First-principles data

We ran r²SCAN+rVV10 on the reaction Ga(CH3)3(g) + NH2* → NH(Ga(CH3)2)* + CH4(g) (exchange with a surface group; the two bonds swap partners) at a surface Al atom on otherwise hydrogen-covered AlN(0001) surface (H on three top atoms in four, a neighbouring Al bears H, 1.00 nm² cell) (remark: the surface rearranged as it relaxed) and found that its d(Ga-N) of the new bond, product is 2.01 angstrom.
When the reaction Ga(CH3)3(g) → Ga(CH3)2* + CH3* (dissociative adsorption; Ga(CH3)2 goes to the N atom and CH3 to the Ga atom) at two bonded surface atoms (bare Ga and bare N) on adsorbate-free GaN(10-10) at an in-plane lattice strain of +3.0% (1.40 nm² cell) is calculated with r²SCAN+rVV10, the d(Ga-N) of the new bond, product is 1.92 angstrom and the d(C-Ga) of the new bond, product is 1.97 angstrom.
We ran r²SCAN+rVV10 on the reaction N-H* + GaMe3 → N-GaMe2* + CH4 (first ligand exchange) on Si(100)-2×1 saturated with coadsorbed NH2 and H (one pair per dimer, all NH2 on one side of the row) (1.18 nm² cell) and found that its d(Ga–N) of the new bond in the product is 1.92 angstrom.